Calculated properties

[mBJ] BaSr2TeSe2 (space group Cc) (remark: doubtful): m_e* = 0.46 m0
[MVS] BiSbTe2Se2 (space group C2/m), 2/2 superlattice: hole effective mass (harmonic mean over directions) = 0.218 m0
[MS2] ZrTiGe2O8 (space group P2/c), 2/2 superlattice (remark: doubtful: it includes the strain energy of another functional's geometry): E_form = -2.49 eV/atom
[HSE06+D3] Sb2S2Te, 2D form, parallel bilayer, S-on-Sb stacking: electron affinity (EA) = 4.73 eV
[r²SCAN] HgCu2SbS4 (space group I-42m): unit cell dimension a = 5.607 angstrom, c lattice constant = 11.20 angstrom, calculated density = 5.450 g/cm3, average distance from each atom to its closest neighbor = 2.367 angstrom, average distance d_avg from S to the 4 nearest atoms = 2.434 angstrom
[DFT-LDA] CsAlAsH (space group P3m1): E_form = -0.50 eV/atom
[rev-vdW-DF2] TaNbCSe2, 2D form, parallel bilayer, Se-on-Nb stacking: interlayer binding energy of the bilayer = 0.395 J m⁻²
[GGA-PBEsol] YNi2Si2 (yttrium nickel silicide) (space group P4/nmm): E_form = -0.92 eV/atom